Within r2SCAN, the He_i defect in scandium hafnium tungsten carbide Sc6Hf2WC8 [P-31m] is found to have a change of the cell's net moment with one He atom added of 0.00 μB. The He_i defect in calcium nitride Ca3N4 [P-1] was studied in r2SCAN, where its change of the cell's net moment with one He atom added equals 0.00 μB. Within r2SCAN, the He_i defect in tantalum nickel silicide Ta16Ni3Si4 [P422] is found to have a change of the cell's net moment with one He atom added of 0.00 μB. Within r2SCAN, the He_i defect in intermetallic Th3Pt4 [R-3] is found to have a change of the cell's net moment with one He atom added of 0.00 μB. Interstitial He in Na3Lu4YAg2O10 [R-3m] was studied in r2SCAN, where its change of the cell's net moment with one He atom added equals 0.00 μB. Within r2SCAN, the He_i defect in hafnium oxide HfO2 [R-3] is found to have a change of the cell's net moment with one He atom added of 0.00 μB. Within r2SCAN, the He_i defect in Ni3P-type Ta3Ge is found to have a change of the cell's net moment with one He atom added of 0.00 μB. Within PBEsol, the He_i defect in NaZrTi4NbSi10As2 [Amm2] is found to have a change of the cell's net moment with one He atom added of 0.00 μB. The He_i defect in Hf(CN2)2 [C2/c] was studied in r2SCAN, where its change of the cell's net moment with one He atom added equals 0.00 μB. The He_i defect in LuRhO3 perovskite was studied in r2SCAN, where its change of the cell's net moment with one He atom added equals 0.00 μB. The He_i defect in Rh4GeAs3 [Pm] was studied in r2SCAN, where its change of the cell's net moment with one He atom added equals 0.00 μB. Within r2SCAN, interstitial He in Ca3CrN3 [Cmcm] is found to have a change of the cell's net moment with one He atom added of 0.00 μB. The He_i defect in yttrium aluminum carbide YAl3C3 [P-31m] was studied in r2SCAN, where its change of the cell's net moment with one He atom added equals 0.00 μB. The He_i defect in intermetallic Y5Ni10Ir2 [Imm2] was studied in r2SCAN, where its change of the cell's net moment with one He atom added equals 0.00 μB. The He_i defect in potassium hafnium oxide K2HfO3 [Pnma] was studied in r2SCAN, where its change of the cell's net moment with one He atom added equals 0.00 μB. The He_i defect in scandium tungsten tin carbide Sc6W3Sn2C6 [P-31m] was studied in r2SCAN, where its change of the cell's net moment with one He atom added equals 0.00 μB.